Computed values

At the MACE-MPA-0 (machine-learned potential) level, BaSr2Sn3O9 [#164] shows an isotropic shear modulus μ (Hill approximation) of 80.00 GPa, a Young's modulus E in the Hill approximation of 200.8 GPa, an ω_max(Γ) of the simulation cell of 735.1 cm⁻¹, a Poisson's ratio from the Hill-averaged bulk and shear moduli of 0.255, a polycrystalline longitudinal sound velocity of 6.183 km s⁻¹ and a polycrystalline shear wave velocity of 3.546 km s⁻¹.